Simulation summary

- non-crystalline HfO2 with 6.7 surface OH groups per square nanometer, reaction C2H5S* + H2O → EtSH + OH* at a full inhibitor layer of ethanethiol (bound by EtSH + OH* → C2H5S* + H2O; 3.3 per nm²), 1.19 nm² cell: r2SCAN+rVV10 (remark: one patch of a glass that a learned potential made; the reference surface relaxed to a lower form) d_O-Hf (new bond, product state) 2.40 Å